DFT results

PBE+D3(BJ) gives neutral antisite Se on the Te sublattice (site 1 of 3) in Mo$_4$SSe$_4$Te$_3$ in P3m1 (48-atom cell, μ$_i$ = μ$_i$(pure element)) a defect formation enthalpy ΔH$_f$ of -0.7 eV. DFT (LDA) gives a neutral Mo vacancy in WMoSe4 in P-6m2 (24-atom cell, from the pure elements) (remark: doubtful: it includes the strain energy of another functional's geometry) a defect formation enthalpy ΔH$_f$ of 5.5 eV. DFT-PBE gives a neutral Ge interstitial in Si$_3$CGe$_2$ in Cm (36-atom cell, μ$_i$ = μ$_i$(pure element)) a defect formation enthalpy ΔH$_f$ of 2.4 eV. LAK predicts that neutral antisite Te on the Pb sublattice in Pb$_2$TeO$_5$ in C2/c (32-atom cell, μ$_i$ = μ$_i$(pure element)) (remark: doubtful: it includes the strain energy of another functional's geometry) has a defect formation enthalpy ΔH$_f$ of 2.9 eV. DFT-PBEsol predicts that a neutral Ta-on-Nb antisite (site 1 of 3) in TaNb3N4 in Pmm2 (32-atom cell, from the pure elements) has a defect formation enthalpy ΔH$_f$ of 0.0 eV. DFT (LDA) gives a neutral interstitial O atom in germanium in P$\bar{3}$m1 (36-atom cell, μ$_i$ = μ$_i$(pure element)) (remark: doubtful: it includes the strain energy of another functional's geometry) a defect formation enthalpy ΔH$_f$ of -1.8 eV. MACE-MPA-0 (machine-learned potential) gives a neutral In monovacancy in AgCuIn$_4$ in I422 (24-atom cell, μ$_i$ = μ$_i$(pure element)) a defect formation enthalpy ΔH$_f$ of 0.5 eV. PBEsol+D3 predicts that a neutral Sb monovacancy (next to 1 Al and 3 Ga) in Ga$_2$AlSb$_3$ in Cm (30-atom cell, μ$_i$ = μ$_i$(pure element)) (remark: doubtful: it includes the strain energy of another functional's geometry) has a defect formation enthalpy ΔH$_f$ of 3.1 eV. DFT-PBEsol predicts that a neutral interstitial B atom in molybdenum mononitride in P6$_3$/mmc (32-site supercell, μ_N at the N-rich limit) has a defect formation enthalpy ΔH$_f$ of 3.7 eV. rSCAN gives a neutral vacancy on the gold sublattice in KRb₂Au₃Sb₂ in #166 (32-atom cell, from the pure elements) (remark: doubtful: it includes the strain energy of another functional's geometry) a defect formation enthalpy ΔH$_f$ of 1.0 eV. PET-OMat-S (machine-learned potential) predicts that neutral antisite Mo on the Ru sublattice in MoRu in P$\bar{6}$m2 (36-site supercell, μ_Mo at the Mo-rich limit) has a defect formation enthalpy ΔH$_f$ of 0.8 eV. DFT-r2SCAN predicts that a neutral Ga-on-Ti antisite (site 1 of 2) in Ti6GaPb in P-6m2 (24-atom cell, from the pure elements) (remark: doubtful: it includes the strain energy of another functional's geometry) has a defect formation enthalpy ΔH$_f$ of -0.1 eV. DFT-r2SCAN gives a neutral interstitial O atom in TaNbCo$_6$ in P$\bar{6}$m2 (24-atom cell, μ$_i$ = μ$_i$(pure element)) a defect formation enthalpy ΔH$_f$ of -1.1 eV. DFT-PBEsol predicts that a neutral Ge-on-Ga antisite in CaGaGe in P63/mmc (36-atom cell, from the pure elements) has a defect formation enthalpy ΔH$_f$ of 0.4 eV. DFT-r2SCAN predicts that a neutral Ga monovacancy (next to 1 N and 3 P) in GaAlNP in P3m1 ((0001) biaxial strain ε = -1% (indexed on the ordered crystal's axes), 32 atoms per cell, elemental reference states) (remark: doubtful: it includes the strain energy of another functional's geometry) has a defect formation enthalpy ΔH$_f$ of -0.4 eV. PET-OMat-S (machine-learned potential) gives a neutral As monovacancy (site 4 of 6) in GaAl$_5$As$_6$ in Cm (36-atom cell, μ$_i$ = μ$_i$(pure element)) a defect formation enthalpy ΔH$_f$ of 3.4 eV.